First-principles data

* Cu(hfac)2 adsorbed on Al/Cu-terminated η2-CuAl(001) (axes b < c < a), hfac: hexafluoroacetylacetonate: rev-vdW-DF2 longest C-C bond length in the adsorbate 1.55 Å, r_max(C–F), adsorbate-internal bonds 1.38 Å